Calculated properties

According to optB86b-vdW, monolayer HfS2 on a polar monolayer of CuBiP2S6 (√3×√3 on 1×1 cells, rotated by 30°, the polar layer strained to fit, as the polar layer's dipole switches from away from HfS2 to toward it) (remark: not checked against measurements) has a total-energy change per area, ΔE_tot/A of -1.05 meV/Å^2, a change in electrostatic potential difference (top vacuum minus bottom vacuum) of 0.605 V, a valence-band offset shift Δ[E_v(HfS₂) − E_v(polar layer)] of -0.311 eV and a change in the average electrostatic potential at the HfS₂ atoms relative to that at the polar-layer atoms of 0.340 V.
According to optB86b-vdW, monolayer H-WTe2 on a polar monolayer of α-In2Se3 (2×2 on √3×√3 cells, rotated by 30°, the polar layer strained to fit, as the polar layer's dipole switches from away from H-WTe2 to toward it) (remark: not checked against measurements; rough, as the gap is nearly or fully closed; sensitive to the choice of valence shells) has a total-energy change per area, ΔE_tot/A of 1.94 meV/Å^2.